Compound; Case; Method; Remark; Result
amorphous indium gallium oxide with an atomic In:Ga ratio of 2:1; In atom (bonded to 5 O at 2.00 to 2.43 Å), defect-free, melt-quenched sample 7; LAK on r²SCAN geometries; "such values missed their lab check, which had only other elements; a learned potential made the glass"; quadrupole coupling C_Q of ¹¹⁵In -284 MHz
amorphous In-Zn oxide (In:Zn = 2:1); "In atom (with a share of the trapped electrons; neighbours O at 2.15, 2.17, 2.35 and 2.47 Å; nearest metal Zn at 2.82 Å; 6.72 Å from the defect) at interstitial H (charge -1; as a hydroxyl; nearest metals Zn at 2.5 Å, In at 2.5 Å, Zn at 2.5 Å, In at 2.9 Å and Zn at 3.1 Å)"; LAK on r²SCAN geometries; "such values missed their lab check, which had only other elements; a learned potential made the glass; it may ionize in a larger cell; metals trap two of the electrons, and in HSE06 such forms are almost never as stable as charge +1"; "quadrupole coupling C_Q of ¹¹⁵In -318 MHz; field-gradient asymmetry η 0.56"
amorphous indium gallium oxide with an atomic In:Ga ratio of 3:1; "In atom (with a share of the trapped electrons; neighbours O at 2.03, 2.17 and 2.18 Å; nearest metal In at 3.10 Å; 1.5 Å from the defect) at an O vacancy (charge 0; the missing O was bonded to 4 In; nearest metals In at 1.5 Å, In at 2.2 Å, In at 2.2 Å, In at 2.5 Å and In at 3.7 Å)"; r2SCAN meta-GGA; "such values missed their lab check, which had only other elements; a learned potential made the glass"; "quadrupole coupling C_Q of ¹¹⁵In -222 MHz; field-gradient asymmetry η 0.39"
amorphous oxide with a metal composition of In:Ga:Zn = 3:1:1; "In atom (bonded to 5 O; 2.76 Å from the defect) at an O vacancy holding one H (charge +1; as H on metal; the missing O was bonded to 1 In and 2 Ga; nearest metals Ga at 1.9 Å, Ga at 2.2 Å, In at 2.8 Å, In at 3.4 Å and In at 3.5 Å)"; r2SCAN meta-GGA; "such values missed their lab check, which had only other elements; a learned potential made the glass"; "quadrupole coupling C_Q of ¹¹⁵In 288 MHz; field-gradient asymmetry η 0.64"